Computed values

- ZnLi5Cu8 (C2/m): HSE06 (remark: doubtful: it includes the strain energy of another functional's geometry) enthalpy of mixing ΔH_mix from the Immm end members Cu4Zn3 and Cu4Li3 -18.04 meV atom⁻¹